Simulation summary

Formula	Space group	System	Functional	Remark	Result
pair of neutral Ar and Pb atoms in vacuum	-	lowest electronic state found, relative to the separate atoms	scalar-relativistic Hartree-Fock	not checked against measurements; lacks spin-orbit coupling, which matters here	pair potential V(r) at r = 1.6 Å 21.29 eV; pair potential V(r) at r = 1.8 Å 10.63 eV; pair potential V(r) at r = 2 Å 5.375 eV; pair potential V(r) at r = 2.2 Å 2.745 eV; pair potential V(r) at r = 2.4 Å 1.408 eV; pair potential V(r) at r = 2.6 Å 0.722 eV
epitaxial Au strained to the in-plane lattice of Rh(111)	-	2 monolayers	r2SCAN+rVV10	the slab's magnetism may be an artefact	work function Φ 5.43 eV; minimum interatomic distance between the first monolayer and substrate Rh 2.87 Å; first-layer Bader charge per atom -0.05 e; magnitude of the Hirshfeld spin population N↑ − N↓ per atom in the top layer 0.00 μ_B; top-layer d-band centroid relative to the Fermi energy -3.96 eV
Si-N hydrolysis of Si(OSiH₃)₃-NHSiH₃ (SiON cluster model) by H2O(l)	-	3 further explicit waters, in pure water, associative path	ωB97M-V/SMD//B3LYP-D4	this method missed its lab check	ΔG‡ of TS4 (Si–N bond scission) measured from the separated reactants at 25 °C 24.5 kJ mol⁻¹; ΔG of the product complex vs. separated reactants (25 °C) -4.5 kJ mol⁻¹
reaction Hf(N(CH3)2)N* + H* → HfN* + HN(CH3)2* on Hf/N-terminated HfN(100)	-	-	rev-vdW-DF2	the program warned about an electronic state; the saddle is only one stage's, and another may be higher; DFT didn't follow the whole path	r(Hf···N) of the scissile bond in the transition structure 2.65 Å; transition-state N–H distance for the bond being formed 1.04 Å; imaginary frequency of the transition state (magnitude, rigid slab) 93 cm-1; transition-state net Bader charge of the adsorbate -0.30 e; zero-point energy correction to the forward activation energy 0.17 eV
aqueous Si(OH)₃-NHSi(CH₃)₃ + HF reaction (Si–N cleavage, SiCN cluster model)	-	3 further explicit waters, etchant at 1 mol/L, associative path	ωB97M-V/SMD//B3LYP-D4	this method missed its lab check; ωB97M-V's Si-N barriers are far below those from measured etch rates	ΔG‡(25 °C, largest rise from reactants or any earlier minimum) 23.3 kJ mol⁻¹; log10 of the pseudo-first-order Eyring rate constant per bond in s⁻¹ at 25 °C and 1 mol/L etchant 8.7; log10 k_Eyring (second order, per bond, k in L mol⁻¹ s⁻¹, dilute limit, 25 °C) 8.7
gaseous IrCp(C2H4)2	-	name: (cyclopentadienyl)bis(ethylene)iridium	binary-encounter-Bethe (BEB) theory on Hartree-Fock orbitals with an ωB97M-V threshold	not checked against measurements; Hartree-Fock's electronic state may differ from DFT's	total electron ionization cross section at 50 eV 26.0 Å²; total electron ionization cross section at 70 eV 27.4 Å²; total electron ionization cross section at 100 eV 26.6 Å²; total electron ionization cross section at 200 eV 21.1 Å²; total electron ionization cross section at 500 eV 12.4 Å²; total electron ionization cross section at 1000 eV 7.52 Å²
Ga₂O₃ in the amorphous phase	-	Ga atom (neighbours O at 1.83, 1.88 and 1.88 Å; H at 1.52 Å; nearest metal Ga at 3.03 Å; 1.52 Å from the defect) at interstitial H (charge -1; as H on metal; nearest metals Ga at 1.5 Å, Ga at 2.9 Å, Ga at 2.9 Å, Ga at 3.0 Å and Ga at 3.0 Å)	r2SCAN ΔSCF	not checked against measurements; a learned potential made the glass; usually not the lowest form at this charge; includes a lasting rearrangement of the glass; without the cell's charged background, about 0.2 eV higher per unit of positive charge	Ga 2p core-level binding energy shift relative to the Ga average in the defect-free film -0.31 eV
gas-phase reaction [Y(NHMe)3]2 → 2 Y(NHMe)3	-	-	a collision-limit estimate on ωB97M-V//PBE0-D3(BJ)	not checked against measurements	upper-bound log10 k(p→∞) at 200 °C, with k in s⁻¹ -8.3; upper-bound log10 k(p→∞) at 300 °C, with k in s⁻¹ -3.5; upper-bound log10 k(p→∞) at 400 °C, with k in s⁻¹ 0.0
AlN(10-10), with one NH2 on each top Al and one H on each top N	-	band of the bend of NH bonded to Al and Mo (mixed with the antisymmetric Mo-O stretch of O bonded to Mo; one mode per cell) at the reacting site after the step N-H* + MoO2Cl2 → N-MoO2Cl* + HCl, 0.9 nm² cell	rev-vdW-DF2	not checked against measurements; the product may have lower forms	out-of-plane IR intensity per cell 84 km/mol
indium gallium zinc oxide InGaZnO₄	P2/m, No. 10	V_In center, with its cations ordered, on the In site with 6 O neighbours at a mean 2.19 Å, net spin 1 μB at charge 0 and 2 μB at charge -1, in a metastable form at charge 0	DD-r2SCAN + one-dimensional multiphonon theory with HSE06 coupling	may be a broken-symmetry spin state; one charge is never the lowest (negative U); from an extrapolated curve; other routes probably dominate; near or past the s-wave limit, so it only shows fast capture; such values missed their lab check badly, and real capture can be far faster	direct multiphonon hole capture cross-section at 300 K, charge state -1 6e-14 cm²
amorphous Si₃N₄, surface groups: 4.3 NH₂/nm² + 4.3 NH/nm²	-	reaction N-H* + Hf(MeCp)2Me(OMe) → N-Hf(MeCp)2Me* + MeOH (Hf(MeCp)2Me(OMe) = methoxo(methyl)bis(methylcyclopentadienyl)hafnium) at a full inhibitor layer of acetic acid (bound by AcOH + NH2* → C2H3O2* + NH3; 4.3 per nm²), 1.16 nm² cell, gas at 10 Pa	transition-state theory on optB88-vdW//r2SCAN+rVV10	not checked against measurements; a spectator ligand has slipped on or left its metal; its edge-sharing tetrahedra may be unusually reactive; one patch of a glass that a learned potential made; the slab has a lower form; with estimated vibrations	Arrhenius activation energy for reaction from the adsorbed state (250 °C) 2.36 eV; lg(k/s⁻¹) for the reaction starting from the adsorbed state, 250 °C -12.9; log10(k_−1/s⁻¹) for the reverse step at 250 °C 10.0; EA (Arrhenius) for volatile product desorption at 250 °C 0.71 eV; log10 of the rate coefficient for desorption of the gaseous product in s⁻¹ at 250 °C 11.9; log10 of the reaction probability at 250 °C -22.1
bare Ru(0001)	-	reaction Hf(MeCp)2Me(OMe) → C14H19HfO* + H* (by C-H scission; Hf(MeCp)2Me(OMe) = methoxo(methyl)bis(methylcyclopentadienyl)hafnium) at a full inhibitor layer of butylphosphonic acid (bound by BuPO3H2 → PC4H10O3* + ½ H2; 5.7 per nm²), less one molecule per cell,, 1.57 nm² cell	r2SCAN+rVV10	an unconfirmed saddle; the reference layer relaxed to a lower form	Bader charge on the reacting Ru atom in the transition state 0.09 e; Bader charge on the reacting C atom in the transition state -0.08 e; Bader charge on the reacting H atom in the transition state -0.18 e
conversion of aqueous [Ni(NO₃)(H₂O)₅]⁺ and NO₃⁻ into dissolved [Ni(NO₃)₂(H₂O)₄] plus H₂O	-	ligand, in any protonation state: nitrate	r2SCAN-D4/SMD//B3LYP-D4 with no outer waters	the same calculation in ωB97M-V/SMD missed its lab check; the method's mean absolute error on like measurements is 8.8 log units	decadic logarithm of the complexation constant at 25 °C 0.9
the gas-phase dissociative electron attachment e⁻ + SnMe2(NH2) → SnMe2 + NH2⁻	-	-	r2SCAN-D4//ωB97X-D3(BJ)	not checked against measurements	thermochemical threshold at 0 K 1.61 eV
breakup of surface-bound HCHO into surface-bound CH₂ and O fragments on (021)-oriented, Si-terminated C49 TiSi₂ (crystal axes chosen so that a < c < b)	-	-	harmonic transition-state theory on RPBE//rev-vdW-DF2	the surface itself rearranges	log10 k_fwd (s⁻¹) at 200 °C 6.7; log10 k_fwd (s⁻¹) at 300 °C 7.9; log10 k_fwd (s⁻¹) at 400 °C 8.7
amorphous phase of In-Ga-Zn-O with 3:1:1 cation stoichiometry	-	O atom (bonded to 2 In and 1 Ga at 1.84 to 2.16 Å), defect-free, quenched sample 4	LAK on r2SCAN geometries	such values missed their lab check; a learned potential made the glass	¹⁷O quadrupolar coupling constant C_Q 4.44 MHz
B- and P-doped silica glass with B:P:Si = 3:2:14 (simulated as Si₂₈B₆P₄O₇₅)	-	one He atom, at one cell's lowest site, centred 2.98 Å from the nearest atom of the undisturbed glass, closest contact He to O 2.98 Å, at rest	r2SCAN+rVV10	the glass is a bond-switching model	ω_harm of the guest (highest mode, fixed host) 110 cm-1
loss of NH₂ from V(NH₂)₂ to give V(NH₂) in the gas phase	-	-	r2SCAN-D4//ωB97X-D3(BJ)	not checked against measurements	dissociation energy at 0 K 3.63 eV
third transition state in the aqueous cleavage of the Si-N bond of Si(NH2)3-NHBH2 (a cluster model of SiBN) by water	-	3 further explicit waters, in pure water, associative path; at this point: Si-N breaks and H transfer	ωB97M-V/SMD//B3LYP-D4	-	Wiberg bond index of the Si–N bond to the leaving group 0.15; central Si atomic charge (IAO) 1.78 e; IAO charge on the leaving N -0.95 e
the reaction C2H5* → C2H4* + H* on NiSi2(111)	-	-	non-spin-polarized r2SCAN+rVV10//rev-vdW-DF2	the same calculation in rev-vdW-DF2 missed its lab check; these minima needn't be the lowest	forward barrier height from the neighbouring reactant-side minimum to the transition state 1.901 eV; reverse Ea from the product-side minimum next to the TS 0.276 eV
SiGe (space group F-43m) doped with 7.3×10²⁰ cm⁻³ C occupying 3.12% of the Si sublattice	-	ordered alloy, periodic array of neutral dopants, at the undoped r2SCAN lattice, no spin-orbit coupling	TASK on r2SCAN geometries	not checked against measurements	electron–dopant scattering potential (rms matrix element × cell volume) for states 0.57 Å⁻¹ apart and 0.04 eV from the band edge 3 eV Å³
reactant complex of the gas-phase abstraction Ir(MeCp)(chd) + OH → Ir(cyclo[CH2CHCHCHCHCH])(MeCp) + H2O	-	doublet; chd: 1,3-cyclohexadiene	r2SCAN-D4//ωB97X-D3(BJ)	not checked against measurements	ΔH(298 K) relative to separated reactants -147.8 kJ mol⁻¹
H/Si₀.₅Ge₀.₅(100)-(2×1) with two H per dimer, one on each atom	-	C atom (in C2H5; bonded to 3 H and C) of reacted ZnEt2 (split into C2H5Zn (on Ge) and C2H5 (on Si)), coverage 0.82 per nm²	PBEsol ΔSCF on r2SCAN+rVV10 geometries	its lab check passed, but had no case like this; one random arrangement of the alloy; other products may be lower	C 1s core-level binding energy (CLBE, from the surface's pre-adsorption vacuum level, aligned to one measured peak) 289.69 eV
amorphous HfO2 on monolayer MoS2	-	Hf atom (bonded to 6 O at 1.92 to 2.42 Å; 5.7 Å into the amorphous HfO2 from the interface) in a stack	r2SCAN ΔSCF on HSE06+D3(BJ) geometries	atoms' shifts narrowly missed their lab check; one small model of the interface; the frozen core made Hf's shifts 21% too large in test molecules	Hf 4f XPS peak shift towards higher binding energy from the average position inside the amorphous HfO₂ -0.29 eV